Within r2SCAN with HSE06 band edges, Mn in an interstitial position in 4H-SiC (remark: a lower state may be missing; such peaks were too low in GaN) is found to have an emission maximum assuming radiative electron capture by a center of charge +2 of 1.86 eV.

Within r2SCAN with HSE06 band edges, Ni in an interstitial position in cubic diamond (C) (remark: a lower state may be missing; such peaks were too low in GaN) is found to have an emission maximum assuming radiative electron capture by a center of charge +1 of 4.07 eV.

As on O's site in HfZrO4 in Cmmm (on the 4g site with 1 Hf + 2 Zr neighbours at a mean 2.10 Å) was studied in r2SCAN with HSE06 band edges (remark: such peaks were too low in GaN; this method missed its lab check on levels), where its emission maximum assuming radiative hole capture by a center of charge -1 equals 1.88 eV.

Within r2SCAN+rVV10 with HSE06 band edges, Si in an interstitial position in GeAsSe in Pnna, no. 52 (remark: a lower state may be missing; the guest may have taken a host atom's site; such peaks were too low in GaN) is found to have an emission maximum assuming radiative electron capture by a center of charge +1 of 1.06 eV.